1. corundum-type indium(III) sulfide: HSE06 theoretical bandgap 1.5 eV; vs experiment: In2S3 (β, I41/amd): band gap 2.1 eV (indirect)
2. hexagonal YPtP [P-6m2], (11-20) surface, 8.2 Å thick film: PBEsol WF 4.0 eV
3. Mn2Fe3Ga3 [Pmmm], neutral C interstitial, 32-atom cell: LDA (remark: doubtful) net spin magnetic moment per cell 42.55 Bohr magnetons
4. tetragonal HfTi3Cr3N7 [I4mm]: PBEsol (remark: not the ground state) C13 118.4 GPa, C33 614.8 GPa, C44 123.8 GPa, highest spin magnetic moment among all atomic sites 2.208 Bohr magnetons, Poisson's ratio (Voigt–Reuss–Hill average) 0.246